First-principles data

With HSE06 hybrid DFT, we obtain for a pair made of yttrium at the tin position and hydrogen at an interstitial site in alpha-stannous oxide (remark: shallow levels aren't counted) a lowest-energy charge state throughout the bandgap of 0 e.